{"formula": "Fe3Co5B4", "sg": "#38", "xc": "PET-OMat-S (machine-learned potential)", "remark": "without LO-TO splitting", "highest phonon wavenumber at q = 0 (without LO–TO splitting) [1/cm]": 539}